Simulation summary

MS0 gives MgHgO2 in #166 a ΔHf of -1.68 eV per atom.
DFT-PBEsol gives Sc4HfTaCo6 in #139 a ΔHf of -0.35 eV per atom.
PBEsol+SOC predicts that CaCd5 in P6/mmm has a ΔHf of -0.19 eV per atom.
r²SCAN-L gives LaRh2B2C in #139 a ΔHf of -0.65 eV per atom.
DFT-PBEsol predicts that Hg8S6TeSe in #6 has a ΔHf of -0.18 eV per atom.
hybrid DFT (HSE06) gives NbB4 in #71 a ΔHf of -0.10 eV per atom.
DFT (r2SCAN) gives Sr3AsBr3 in #221 a ΔHf of -2.19 eV per atom.
rev-vdW-DF2 gives Mo3TiC2Ge2 in P3m1 (remark: doubtful: it includes the strain energy of another functional's geometry) a ΔHf of -0.30 eV per atom.
DFT (r2SCAN) predicts that CuSbSn in #216 has a ΔHf of 0.11 eV per atom.
r²SCAN+D3(BJ) predicts that BaAlSnH in #156 has a ΔHf of -0.62 eV per atom.
TM gives Ti3P in #223 a ΔHf of -0.62 eV per atom.
DFT (r2SCAN) predicts that Al5As4Sb in #119 has a ΔHf of -0.53 eV per atom.
DFT-PBEsol predicts that TiB3N4 in #6 has a ΔHf of -1.06 eV per atom.
DFT (LDA) predicts that Pb2Sn2HgS5 in #8 (remark: doubtful: it includes the strain energy of another functional's geometry) has a ΔHf of -0.47 eV per atom.
MS-PBEl predicts that VTaAl6 in #123 has a ΔHf of -0.30 eV per atom.
WC predicts that Pb5SnS6 in #12 has a ΔHf of -0.63 eV per atom.
DFT-PBEsol predicts that Zr6PtZn in Pm-3 has a ΔHf of -0.36 eV per atom.
hybrid DFT (HSE06) predicts that CaAu2In in Fm-3m (remark: doubtful: it includes the strain energy of another functional's geometry) has a ΔHf of -0.58 eV per atom.
DFT (LDA) gives AlRh2NiC in #123 a ΔHf of -0.27 eV per atom.
DFT (LDA) gives Sr4CdPbP2As2 in #6 a ΔHf of -0.88 eV per atom.
hybrid DFT (HSE06) predicts that BiGaO3 in #161 (remark: doubtful: it includes the strain energy of another functional's geometry) has a ΔHf of -1.52 eV per atom.
PET-OMat-S (machine-learned potential) gives Sc2In2Y3N7 in #160 a ΔHf of -1.23 eV per atom.
revTPSS gives Cu3Ni in Pmm2 (remark: doubtful: it includes the strain energy of another functional's geometry) a ΔHf of 0.03 eV per atom.
TM gives ZrNiSi in #139 (remark: doubtful: it includes the strain energy of another functional's geometry) a ΔHf of -0.94 eV per atom.